DFT results

Calculations on Be23Si5N22 in Pm with r²SCAN yield a modulus of rigidity (G) of 178 GPa and a modulus of elasticity of 424 GPa.
With r²SCAN+U+rVV10, we obtain for NiZrF7 in P21 (remark: the magnetic order is undecided) a highest magnetic moment on any atom of 1.75 μ_B, a magnetisation μ$_{0M}$ of 0.00 T and a ferromagnetic stabilization energy relative to the lowest competing magnetic order of -1 meV per magnetic atom.
Calculations on SbSe2 in C2/m with r²SCAN+rVV10 yield a calculated lowest direct bandgap of 1.00 eV.
Calculations on BiLi$_2$IO$_5$ in No. 2 with r²SCAN yield a mass per unit volume of 5.89 g cm⁻³, a formation energy ΔE$_{cp}$ relative to the most competing phases of 101 meV atom⁻¹ and a cohesive energy of 3.56 eV/atom.
Calculations on AlMn$_3$ in No. 194 with r²SCAN yield a modulus of rigidity (G) of 68 GPa and a modulus of elasticity of 162 GPa.
Calculations on Bi$_3$Ni$_3$Ti$_2$ in No. 63 with r²SCAN+rVV10 yield a volume per atom of 20.7 Å3/atom.
Calculations on Mg$_3$TeO$_6$ in No. 146 with HSE06 yield a calculated lowest direct bandgap of 5.20 eV.
Calculations on MgS in No. 215 with DD-RSH-CAM yield a calculated band gap of 5.79 eV.
Calculations on LaCuSiTe4 in P4/nmm with r²SCAN+rVV10 yield a calculated band gap of 0.00 eV.
Calculations on MnYC$_2$ in No. 38 with r²SCAN yield a net spin moment of 0.62 μB/atom.
With r²SCAN, we obtain for Ni$_5$SrP$_3$ in No. 63 a heat of formation of -0.76 eV/atom.
With r²SCAN, we obtain for Tl2MoSe4 in Pnma a net spin moment of 0.00 μB/atom.
Calculations on Ru$_3$As$_2$ in No. 62 with a learned potential, on a structure that the potential relaxed and DFT didn't yield an equilibrium volume V$_0$ from ML force field relaxation only (no DFT relaxation) of 14.46 Å3/atom, an E$_f$ (MLIP energy and geometry, not DFT-relaxed) of -0.068 eV/atom and a ML-potential decomposition energy (negative if stable, structure relaxed by the potential and not by DFT) of 219 meV atom⁻¹.
Calculations on CoLiF$_4$ in No. 109 with r²SCAN+U yield a net spin moment of 0.00 μB/atom.
Calculations on MgAu in I41/amd with a learned potential, quasi-harmonic to first order, on a structure that the potential relaxed and DFT didn't yield an average linear thermal expansion coefficient at 300 K (machine-learning potential) of 19.8 10⁻⁶/K, a Grüneisen parameter γ at 300 K (MLIP) of 2.49, a thermal pressure coefficient at 300 K from a machine-learning potential of 5.67 MPa/K, an axial thermal expansivity along a at T = 300 K using a machine-learned force field of 12.6 10⁻⁶/K, an α$_b$ (300 K, MLIP) of 12.6 10⁻⁶/K and a linear thermal expansion coefficient α$_c$ at 300 K calculated with a machine learning interatomic potential of 34.0 10⁻⁶/K.
With G0W0 from HSE06, we obtain for CdI$_2$Cl$_3$ in No. 2 a min. E$_g$^dir (G0W0, HSE06 start) of 3.25 eV and a minimum direct gap minus fundamental gap (G0W0 on HSE06) of 0.00 eV.
With r²SCAN, we obtain for Fe$_5$B$_{12}$N$_{12}$S$_5$ in No. 12 a heat of formation of -1.11 eV/atom.
With r²SCAN, we obtain for Re$_3$La$_3$O$_{11}$ in No. 201 (along: 1 0 0) a theoretical tensile strength σ$_{max}$ in the cubic [001] direction of 19.5 GPa and a tensile strain at maximum stress of 15 %.
With r²SCAN+rVV10, we obtain for Sn$_3$Se$_7$ in No. 164 a volume per atom of 26.1 Å3/atom.
With PET-OMat, harmonic, on a structure that the potential relaxed and DFT didn't, we obtain for CrMoTi$_2$ in No. 51 a frequency of the softest zone-centre optic mode with a machine-learning interatomic potential (negative when imaginary) of 99 cm⁻¹, a MLIP highest zone-center phonon frequency without the non-analytical correction of 292 cm⁻¹, a phonon ω$_{min}$ over cell-doubling q (ML potential, < 0 if imaginary) of 51 cm⁻¹, a wavenumber of the largest imaginary mode from a machine-learned force field (written as negative, 0 if absent) of 0 cm⁻¹, a maximum phonon frequency (machine-learning potential) of 306 cm⁻¹ and an average phonon frequency from a machine-learning interatomic potential of 191 cm⁻¹.
Calculations on Fe6RhGaN2 in R-3m with r²SCAN yield a mass per unit volume of 7.92 g cm⁻³, a formation energy ΔE$_{cp}$ relative to the most competing phases of 154 meV atom⁻¹, a cohesive energy of 4.66 eV/atom and a density of states at the Fermi energy of 0.61 per eV per atom.
With r²SCAN+rVV10, we obtain for InBi$_2$NaSe$_4$ in No. 166 a heat of formation of -0.64 eV/atom.
Calculations on NiCo$_4$MgSi$_2$ in No. 123 with PBEsol yield a B$_0$ of 209 GPa.
Calculations on TaFe2B4 in Immm with r²SCAN with spin-orbit coupling in second variation yield a r2SCAN orbital moment on the atom with the largest magnetic moment of 0.070 μ_B.
Calculations on a (110) slab of Cu$_3$AsTe$_4$ in No. 121 with r²SCAN+rVV10 yield a surface energy of 0.46 J m-2.
With r²SCAN+rVV10, we obtain for Ge$_5$OSe$_4$ in No. 194 a calculated band gap of 0.00 eV.
With HSE06, we obtain for AgRb$_3$O in No. 221 a calculated band gap of 0.99 eV.
With r²SCAN, we obtain for Al$_3$Fe$_3$Ge$_4$ in No. 229 a mass per unit volume of 5.94 g cm⁻³, a formation energy ΔE$_{cp}$ relative to the most competing phases of 204 meV atom⁻¹, a cohesive energy of 3.97 eV/atom and a density of states at the Fermi energy of 0.31 per eV per atom.
With r²SCAN+rVV10, we obtain for GeTeS$_4$ in No. 1 a volume per atom of 26.2 Å3/atom.
With r²SCAN, we obtain for BiSnY$_2$ in No. 166 a heat of formation of -0.88 eV/atom.
Calculations on Mg3Fe12Ni8B6 in Fm-3m with r²SCAN yield a net spin moment of 1.19 μB/atom.
Calculations on MgTeO$_3$ in No. 148 with HSE06 yield a calculated band gap of 4.59 eV.